At the rev-vdW-DF2 level, MoF adsorbed on Mo(110) precovered with 10.7 F per nm² (1.12 nm² cell) (remark: the layer rearranges into a higher form than its reference, and a lower one may exist; the layer has a lower arrangement that the search missed) shows a net Bader charge on the adsorbate of 0.02 e, a work function change on adsorption of 0.61 eV and a highest harmonic wavenumber of the adsorbate of 627 cm-1. At the r²SCAN-D4//ωB97X-D3(BJ) level, Br atom loss from gaseous GaFBr to form GaF (remark: not checked against measurements) shows a bond dissociation energy at 0 K of 1.59 eV. At the RPBE//r²SCAN+rVV10 level, the reaction O-Sn(NMe2)3* → O-SnH(NMe2)2* + MeN=CH2 (β-hydride elimination; following O-H* + Sn(NMe2)4 → O-Sn(NMe2)3* + HNMe2; the grafted Sn is bonded to one O of the surface) on α-cristobalite SiO₂(101) with 4.9 Q3 silanols (single Si-OH) per nm² (1.63 nm² cell) (remark: not checked against measurements; other bonds change too) shows a reaction energy (to the separated products) of 0.65 eV, a reaction energy (to the adsorbed products, before desorption) of 0.72 eV and a desorption energy of the gaseous product of -0.07 eV. At the r²SCAN on r²SCAN+rVV10 geometries level, a C atom (bonded to 3 H and C) of gaseous ethanethiol (EtSH) (isolated molecule) shows a Bader charge of C (ground state) of 0.04 e and a Bader charge of C (with the core hole, counting its charge) of -1.12 e. According to PBEsol on rescaled r²SCAN geometries, a self-supporting film (orientation (110), thickness 2.33 nm) of IrAl (Pm3̄m, #221) (11 atomic layers) (remark: this method missed its lab check on elements' work functions) has a work function of 5.13 eV. According to ωB97M-V//ωB97X-D3(BJ), the gas-phase dissociative ionization e⁻ + SnOF → SnF⁺ + O + 2 e⁻ (remark: not checked against measurements) has a thermochemical threshold energy at 0 K of 10.66 eV. According to ωB97M-V/SMD//B3LYP-D4 with 12 explicit outer waters and a learned potential's vibrations, the aqueous conversion of [Cd(C6H4O2)(H2O)3] (trigonal bipyramidal, singlet, ligand bound by 2 phenolic O) to [Cd(C6H5O2)(OH)(H2O)5] (pentagonal bipyramidal, singlet, ligand bound by 1 phenolic O, protonated at phenolic O) (balanced by liquid water; ligand, in any protonation state: catecholate) (remark: not checked against measurements; unsure by about 10 kJ/mol) has a standard Gibbs energy change at 25 °C of 45.0 kJ/mol. According to harmonic transition-state theory on rev-vdW-DF2, the reaction CH3OH* → CH3O* + H* on Si-terminated hexagonal MoSi2(10-11) (remark: this method missed its lab check on barriers) has a log10 of the forward rate constant in s⁻¹ (200 °C) of 10.6, a log10 of the forward rate constant in s⁻¹ (300 °C) of 11.0, a log10 of the forward rate constant in s⁻¹ (400 °C) of 11.3, a log10 of the backward rate constant in s⁻¹ (300 °C, per site at unit coverages) of 0.2 and a log10 of the reaction probability per collision from the gas (300 °C) of -0.6. According to LC-ωPBE-D3(BJ)/SMD//B3LYP-D4, the aqueous cleavage of the Ga-As bond of Ga(OH)2(H2O)-AsH2 (a cluster model of GaAs) by H3PO4 (3 further explicit waters, etchant at 1 mol/L, a path on which the metal first binds the new group) (remark: this method missed its lab check; the change with temperature is unreliable; the metal has fewer neighbors than in many solids, so may react far more easily than its film; the metal may hold too few waters; ωB97M-V's barriers on metals are below measured ones) has a log10 of the Eyring rate per bond in s⁻¹ (80 °C, 1 mol/L of etchant) of 4.3 and a log10 of the Eyring rate per bond in s⁻¹ (160 °C, 1 mol/L of etchant) of 5.8. At the r²SCAN+rVV10 level, interstitial Ta in 1T-HfS2 (P-3m1) (remark: a lower state may be missing; the spin is unsure) shows a local moment on the Ta atom (charge +2, in its PAW sphere) of 0.48 μB, a local moment on the Ta atom (charge +1, in its PAW sphere) of 0.81 μB and a local moment on the Ta atom (charge 0, in its PAW sphere) of 0.62 μB. At the harmonic transition-state theory on rev-vdW-DF2 level, C–O bond scission of adsorbed CO to C* and O* on Ru(0001) (remark: this method missed its lab check on barriers) shows a log10 of the forward rate constant in s⁻¹ (200 °C) of -8.7, a log10 of the forward rate constant in s⁻¹ (300 °C) of -5.1, a log10 of the forward rate constant in s⁻¹ (400 °C) of -2.5, a log10 of the backward rate constant in s⁻¹ (300 °C, per site at unit coverages) of -6.1 and a log10 of the reaction probability per collision from the gas (300 °C) of -3.4. According to r²SCAN on r²SCAN+rVV10 geometries, a Pca2_1 ZrO₂ (011) slab in vacuum (6 cation layers) (polar axis c, with 1 × (OH⁻ added on the positive face and H⁺ added on the negative face) per 38 Å² cell) (remark: not checked against measurements; sensitive to the arrangement of H) has a vacuum level at the polarization's positive face minus that at its negative face of 1.03 eV. According to PBEsol, perovskite SrTiO3 with 1 Ba for Sr in 4 formula units ((110) film at 0% biaxial strain, space group Pm, pseudocubic axes a ≤ b, single domain at 0 K and fixed strain) (remark: the same calculation in r2SCAN+rVV10 missed its lab check; functionals disagree over twofold along one direction; for one orientation of the dopants; the cell is polar, so this may be a frozen ferroelectric's response; omits the quantum motion that keeps real SrTiO3 non-polar) has a mean static permittivity of 177, a static permittivity normal to the film of 127, a static permittivity along a of 167, a static permittivity along b of 167 and a static permittivity along c of 195. According to RPBE//r²SCAN+rVV10, the reaction SiHCl3(g) → SiCl3* + H* (dissociative adsorption) at neighbouring atoms of two dimers in one row (bare Ge and bare Ge) on bare germanium (001) wafer surface, 2×1 reconstructed (2.56 nm² cell) (remark: r2SCAN+rVV10 missed its lab check on barriers) has an activation barrier (from the adsorbed state) of 0.48 eV, a transition-state energy (relative to the separated reactants) of 0.73 eV, a reverse barrier of 1.30 eV and an overall barrier (largest rise from any state to a later one) of 0.73 eV. According to PBE0-D3(BJ)//ωB97X-D3(BJ), the gas-phase dissociative ionization e⁻ + SnMe2F2 → SnMeF2⁺ + CH3 + 2 e⁻ (remark: not checked against measurements) has a thermochemical threshold energy at 0 K of 11.20 eV. According to r²SCAN+rVV10, MoO₂Cl₂ adsorbed at the bare (110) facet of In₀.₅Ga₀.₅As (coverage 0.69 per nm², intact) (remark: the alloy is an ordered stand-in) has a shortest bond from adsorbate Cl to surface In of 2.77 Å, a shortest bond from adsorbate Mo to surface As of 2.72 Å, a shortest bond from adsorbate O to surface Ga of 2.06 Å, a largest change in Mo-Cl bond length on adsorption of 0.228 Å and a largest change in Mo-O bond length on adsorption of 0.064 Å. At the RPBE//rev-vdW-DF2 level, CHC* on O-precovered Rh(111), 13.9 O nm⁻² (1.01 nm² cell) (remark: the same calculation in rev-vdW-DF2 missed its lab check on clean surfaces) shows a formation energy (against CH4(g) and H2(g)) of 6.18 eV and a change in adsorption energy from the clean surface (positive if weaker) of 2.98 eV. According to HSE06 on r²SCAN+rVV10 geometries, HfO₂ in the polar orthorhombic Pca2_1 phase ((001) film at +2% biaxial strain, uniform polarization reversal with the polar and spacer layers swapping roles) (remark: not checked against measurements; the path passes a structure below both polar states; may be too low, as this method's own top may lie elsewhere) has a switching barrier of 18.4 meV per formula unit. At the LAK on r²SCAN geometries level, an O atom (neighbours Zn at 1.95 Å (which has 4 O), Zn at 1.98 Å (5 O), Zn at 2.03 Å (4 O), In at 2.17 Å (5 O); 2.93 Å from the defect) at an O vacancy (charge +1; the missing O was bonded to 1 In, 1 Ga and 2 Zn; nearest metals Ga at 1.6 Å, In at 2.1 Å, Zn at 2.2 Å, Zn at 2.9 Å and Zn at 2.9 Å) in amorphous In-Ga-Zn-O (In:Ga:Zn = 5:1:6) (remark: not checked against measurements; a learned potential made the glass; it may ionize in a larger cell; this form is never the stable one in HSE06) shows an isotropic ¹⁷O hyperfine coupling of -55.2 MHz, a principal ¹⁷O hyperfine value (smallest in size) of -42.3 MHz, a principal ¹⁷O hyperfine value (middle in size) of -42.7 MHz and a principal ¹⁷O hyperfine value (largest in size) of -80.8 MHz. At the HSE06 level, N on O's site in amorphous In-Ga oxide (In:Ga = 2:1) (mean over 3 sites with 4 In around the replaced O) (remark: a learned potential made the glass; not checked against measurements, and a related check on crystals missed; a single hole may be bound too weakly) shows an effective correlation energy U of -0.20 eV. According to HSE06 (partly with r²SCAN force constants) + T-matrix and Boltzmann transport, an Ag_In center in cubic indium oxide (C2-symmetric In site, neutral, 1e20 defects/cm³) (remark: the same calculation in r2SCAN missed its lab check; the change in the bonds probably reaches beyond the atoms calculated) has a mean phonon-defect scattering rate from the force-constant change alone (0.5 THz) of 0.012 ns⁻¹, a mean phonon-defect scattering rate from the force-constant change alone (1 THz) of 0.18 ns⁻¹, a mean phonon-defect scattering rate from the force-constant change alone (1.5 THz) of 0.89 ns⁻¹, a mean phonon-defect scattering rate from the force-constant change alone (2 THz) of 3.1 ns⁻¹, a mean phonon-defect scattering rate from the force-constant change alone (3 THz) of 17 ns⁻¹ and a mean phonon-defect scattering rate from the force-constant change alone (4 THz) of 31 ns⁻¹. According to r²SCAN-D4//ωB97X-D3(BJ), Cl atom loss from gaseous ZrCl(NH₂)₂ to form Zr(NH₂)₂ (remark: not checked against measurements; a ground state's spin is unsure) has a bond dissociation energy at 0 K of 5.55 eV. According to PBE0-D3(BJ), gaseous WO2(NMe2)2 has a W-O distance (centre to ligand) of 1.712 Å, a W-N distance (centre to ligand) of 1.936 Å, an intrinsic atomic orbital charge on the central W of 1.77 e and a Bader charge on the central W of 2.78 e. According to ωB97X-D3(BJ) (ωB97X-V for some structures), the gas-phase reaction Ru(cymene) + Si(NH2)4 → RuH(NHSi(NH2)3)(cymene) (second reactant: a molecular model of an amino group; surface modeled: silicon nitride; cymene: p-cymene) (remark: another of the model's groups binds in the highest saddle, which may lie too low) has an activation entropy at 298 K and 1 bar (from separated reactants, singlet path) of -206.8 J/(mol K) and a zero-point contribution to the activation enthalpy (from separated reactants, singlet path) of -0.9 kJ/mol. At the HSE06 on r²SCAN+rVV10 geometries level, polar Pca2₁ HfO₂ containing Ca on 3.12% of cation sites together with compensating O-site vacancies on 1.56% of O sites ((111) film at +3% biaxial strain, one quasi-random Hf31CaO63 cell, uniform polarization reversal through the tetragonal structure) (remark: the tetragonal structure is no minimum here, so the path may pass by others) shows a computed band gap (at the transition state) of 5.65 eV. At the r²SCAN+rVV10 level, tetragonal (P42/nmc) Hf0.5Zr0.5O2 with Ti on 6.25% of the cation sites (clamped to the polar phase's (111) plane at 0% biaxial strain, in its own lowest orientation, one quasi-random Hf15Zr15Ti2O64 cell) (remark: the tetragonal cell is distorted, and is tetragonal only on average) shows a mean Born effective charge of Ti of 5.15 e, a mean Born effective charge of Hf of 5.31 e, a mean Born effective charge of Zr of 5.38 e and a mean Born effective charge of O of -2.67 e. At the optB88-vdW//rev-vdW-DF2 level, surface decomposition of SiH₃Br* to SiH₂Br* + H* on the Si termination of Mo₃Si(110) (remark: not checked against measurements) shows a reaction energy (each species adsorbed separately) of 0.24 eV. According to rev-vdW-DF2, decomposition of adsorbed CH₃C(CH₃)NCCH₂ to adsorbed CH₃C(CH₃)NC and adsorbed CH₂ on Ni/Si-terminated NiSi(111) (remark: not checked against measurements) has a reaction energy (each species adsorbed separately) of -0.20 eV. According to PBE0-D3(BJ)//ωB97X-D3(BJ), the gas-phase dissociative ionization e⁻ + CdCl2 → CdCl⁺ + Cl + 2 e⁻ (remark: not checked against measurements) has a thermochemical threshold energy at 0 K of 12.50 eV. At the a mean-field microkinetic model on optB88-vdW//rev-vdW-DF2 (worse than guessing on published processes) level, thermal ALD of NiSi2 on Si-terminated NiSi2(111) from Ni(CO)4, then SiCl4, then H2 (doses: 10 Pa for 2 s then 100 Pa for 10 s then 100 Pa for 10 s, with 5 s purges) (remark: this model missed its lab check; growth from the precursor alone may be false; the model has no sink for the precursor's carbon, so any that stays limits growth; saturation is unsure, as dense layers rebuild the surface; unlimited, CVD-like growth from an endless supply of gas, off the film's composition; not yet steady) shows a net Ni growth per cycle (200 °C) of 0.19 atoms/nm² and a net Si growth per cycle (200 °C) of 0.00 atoms/nm². According to r²SCAN on r²SCAN+rVV10 geometries, one HF molecule in fluorine-doped silicate glass (SiOF) with 7 at% F (Si₃₆F₈O₆₈ supercell) (at one cell's bottleneck, centred 2.65 Å from the nearest atom of the undisturbed glass, closest contact H to O 2.19 Å) (remark: not checked against measurements; the glass is a bond-switching model; the gas only turns or shifts at the saddle) has a barrier to permeation (highest point of the easiest path through the glass, relative to the free gas) of -0.11 eV and a barrier to diffusion (highest point of the easiest path through the glass, relative to the lowest site) of 0.23 eV. At the B2GP-PLYP-D3(BJ)//ωB97X-D3(BJ) level, cleavage of the SnH₃–SH bond in gas-phase SnH₃(SH) (remark: not checked against measurements) shows a bond dissociation energy at 0 K of 3.09 eV.